Computed values

optB86b-vdW run on CrFe2Co in I-4m2 finished: N(E) within ~0.2 eV of E_F = 1.240 states/eV per atom, mean Fermi velocity ⟨v_F⟩ = 2.608 10⁵ m/s, spin polarisation near the Fermi level = -9.13 %, maximum spin magnetic moment on a single atom = 0.631 μ_B
PBEsol+SOC run on Rh2Ni in P-3m1, No. 164 finished: N(E) within ~0.2 eV of E_F = 1.638 states/eV per atom, maximum spin magnetic moment on a single atom = 0.392 μ_B, magnitude of the largest atomic orbital magnetic moment = 0.044 μ_B